Simulation summary

OH-terminated amorphous SiO2 (4.1 OH nm⁻²), reaction [C2H3O2]* + HfCp(OMe)3 → OMe* + [C2H3O2]Hf(C5H5)(OMe)2 (HfCp(OMe)3 = (cyclopentadienyl)trimethoxohafnium) at a full inhibitor layer of acetic acid (bound by AcOH + OH* → C2H3O2* + H2O; 3.4 per nm²), less one molecule per cell,, 1.45 nm² periodic slab, gas held at 10 Pa | transition-state theory on rev-vdW-DF2//r²SCAN+rVV10 (remark: not checked against measurements; one patch of a glass that a learned potential made; the slab has a lower form; with estimated vibrations) | log10 of the net rate per site in s⁻¹ at 150 °C, ignoring competing reactions: -7.7 | log10 of the net rate per site in s⁻¹ at 250 °C, ignoring competing reactions: -7.2 | log10 of the net rate per site in s⁻¹ at 350 °C, ignoring competing reactions: -6.8